{"formula": "B2C16Ca", "sg": "Cmmm", "xc": "r²SCAN", "r²SCAN fraction of the positive part of CTE(300 K) compensated by modes with γ_i < 0 [%]": 5, "r2SCAN full-QHA average linear CTE at 300 K [ppm/°C]": 4.4}